formula  symmetry  theory  result
Al12Ca2Cu5  No. 166  r²SCAN  Bader volume averaged over Ca sites 13.9 Å^3; Bader volume averaged over Cu sites 18.1 Å^3; Bader volume averaged over Al sites 15.8 Å^3
O6SnSr2Ti  No. 12  r²SCAN  Bader volume averaged over Sr sites 15.8 Å^3; Bader volume averaged over Ti sites 6.7 Å^3; Bader volume averaged over Sn sites 9.4 Å^3; Bader volume averaged over O sites 13.0 Å^3